Within a collision-limit estimate on r2SCAN-D4//PBE0-D3(BJ), the gas-phase reaction InMe2(CF3) → InMe2 + CF3 (remark: not checked against measurements) is found to have a log10 of an upper bound on the high-pressure rate constant in s⁻¹ at 200 °C of -8.6, a log10 of an upper bound on the high-pressure rate constant in s⁻¹ at 300 °C of -3.9 and a log10 of an upper bound on the high-pressure rate constant in s⁻¹ at 400 °C of -0.5.
Within a collision-limit estimate on ωB97M(2)//PBE0-D3(BJ), the gas-phase reaction ReMe(CO)5 → ReMe(CO)4 + CO (remark: not checked against measurements) is found to have a log10 of an upper bound on the high-pressure rate constant in s⁻¹ at 200 °C of 0.2, a log10 of an upper bound on the high-pressure rate constant in s⁻¹ at 300 °C of 3.4 and a log10 of an upper bound on the high-pressure rate constant in s⁻¹ at 400 °C of 5.6.
the gas-phase reaction RhI2 → RhI + I was studied in a collision-limit estimate on CCSD(T)//PBE0-D3(BJ) (remark: not checked against measurements; a ground state's spin is unsure; spin-orbit coupling is treated only roughly; a large T1 diagnostic; the program warned about an electronic state), where its log10 of an upper bound on the high-pressure rate constant in s⁻¹ at 200 °C equals -4.9, its log10 of an upper bound on the high-pressure rate constant in s⁻¹ at 300 °C equals -1.2 and its log10 of an upper bound on the high-pressure rate constant in s⁻¹ at 400 °C equals 1.4.
the gas-phase reaction Cr(PF3)5 → Cr(PF3)4 + PF3 was studied in a collision-limit estimate on r2SCAN-D4//PBE0-D3(BJ) (remark: not checked against measurements), where its log10 of an upper bound on the high-pressure rate constant in s⁻¹ at 200 °C equals -0.8, its log10 of an upper bound on the high-pressure rate constant in s⁻¹ at 300 °C equals 2.7 and its log10 of an upper bound on the high-pressure rate constant in s⁻¹ at 400 °C equals 5.2.
the gas-phase reaction Cu(nacnac)(PF3) → Cu(nacnac) + PF3 (nacnac: N,N'-dimethyl-2,4-pentanediiminato) was studied in a collision-limit estimate on CCSD(T)//PBE0-D3(BJ) (remark: not checked against measurements), where its log10 of an upper bound on the high-pressure rate constant in s⁻¹ at 300 °C equals 7.9.
the gas-phase reaction SiH3Ph → SiH3 + Ph was studied in a collision-limit estimate on ωB97M-V//PBE0-D3(BJ) (remark: not checked against measurements), where its log10 of an upper bound on the high-pressure rate constant in s⁻¹ at 200 °C equals -27.2, its log10 of an upper bound on the high-pressure rate constant in s⁻¹ at 300 °C equals -19.3 and its log10 of an upper bound on the high-pressure rate constant in s⁻¹ at 400 °C equals -13.7.
Within a collision-limit estimate on ωB97M(2)//PBE0-D3(BJ), the gas-phase reaction HfCpMe3 → HfCpMe2 + Me (remark: not checked against measurements) is found to have a log10 of an upper bound on the high-pressure rate constant in s⁻¹ at 200 °C of -18.5, a log10 of an upper bound on the high-pressure rate constant in s⁻¹ at 300 °C of -12.2 and a log10 of an upper bound on the high-pressure rate constant in s⁻¹ at 400 °C of -7.8.
the gas-phase reaction VPhCl3 → VCl3 + Ph was studied in a collision-limit estimate on r2SCAN-D4//PBE0-D3(BJ) (remark: not checked against measurements), where its log10 of an upper bound on the high-pressure rate constant in s⁻¹ at 300 °C equals -1.7 and its log10 of an upper bound on the high-pressure rate constant in s⁻¹ at 400 °C equals 1.4.
Within a collision-limit estimate on CCSD(T)//PBE0-D3(BJ), the gas-phase reaction Hf(nPr)(OMe)3 → Hf(OMe)3 + nPr (remark: not checked against measurements) is found to have a log10 of an upper bound on the high-pressure rate constant in s⁻¹ at 200 °C of -13.0, a log10 of an upper bound on the high-pressure rate constant in s⁻¹ at 300 °C of -7.1 and a log10 of an upper bound on the high-pressure rate constant in s⁻¹ at 400 °C of -3.0.
the gas-phase reaction Sr(Me-amd)2 → Sr(Me-amd) + Me-amd (Me-amd: N,N'-dimethylacetamidinato) was studied in a collision-limit estimate on ωB97M(2)//PBE0-D3(BJ) (remark: not checked against measurements), where its log10 of an upper bound on the high-pressure rate constant in s⁻¹ at 200 °C equals -22.8, its log10 of an upper bound on the high-pressure rate constant in s⁻¹ at 300 °C equals -15.2 and its log10 of an upper bound on the high-pressure rate constant in s⁻¹ at 400 °C equals -9.8.
the gas-phase reaction Ru(PF3)4 → Ru(PF3)3 + PF3 was studied in a collision-limit estimate on CCSD(T)//PBE0-D3(BJ) (remark: not checked against measurements; a ground state's spin is unsure), where its log10 of an upper bound on the high-pressure rate constant in s⁻¹ at 200 °C equals -0.5.
Within a collision-limit estimate on r2SCAN-D4//PBE0-D3(BJ), the gas-phase reaction [RhCl(CO)2]2 → 2 RhCl(CO)2 (remark: not checked against measurements) is found to have a log10 of an upper bound on the high-pressure rate constant in s⁻¹ at 200 °C of -6.7, a log10 of an upper bound on the high-pressure rate constant in s⁻¹ at 300 °C of -2.0 and a log10 of an upper bound on the high-pressure rate constant in s⁻¹ at 400 °C of 1.3.
Within a collision-limit estimate on ωB97M(2)//PBE0-D3(BJ), the gas-phase reaction Hf(OH)(OMe)3 → Hf(OMe)3 + OH (remark: not checked against measurements) is found to have a log10 of an upper bound on the high-pressure rate constant in s⁻¹ at 200 °C of -41.4, a log10 of an upper bound on the high-pressure rate constant in s⁻¹ at 300 °C of -31.1 and a log10 of an upper bound on the high-pressure rate constant in s⁻¹ at 400 °C of -23.8.
the gas-phase reaction Ti(iBu)(OMe)3 → Ti(OMe)3 + iBu was studied in a collision-limit estimate on ωB97M-V//PBE0-D3(BJ) (remark: not checked against measurements), where its log10 of an upper bound on the high-pressure rate constant in s⁻¹ at 200 °C equals -3.2, its log10 of an upper bound on the high-pressure rate constant in s⁻¹ at 300 °C equals 1.1 and its log10 of an upper bound on the high-pressure rate constant in s⁻¹ at 400 °C equals 4.0.
the gas-phase reaction Ru(CO)4(PEt3) → Ru(CO)4 + PEt3 was studied in a collision-limit estimate on r2SCAN-D4//PBE0-D3(BJ) (remark: not checked against measurements), where its log10 of an upper bound on the high-pressure rate constant in s⁻¹ at 200 °C equals -2.3, its log10 of an upper bound on the high-pressure rate constant in s⁻¹ at 300 °C equals 1.6 and its log10 of an upper bound on the high-pressure rate constant in s⁻¹ at 400 °C equals 4.3.
the gas-phase reaction [Ca(NH2)2]2 → 2 Ca(NH2)2 was studied in a collision-limit estimate on ωB97M(2)//PBE0-D3(BJ) (remark: not checked against measurements), where its log10 of an upper bound on the high-pressure rate constant in s⁻¹ at 200 °C equals -14.3, its log10 of an upper bound on the high-pressure rate constant in s⁻¹ at 300 °C equals -8.5 and its log10 of an upper bound on the high-pressure rate constant in s⁻¹ at 400 °C equals -4.5.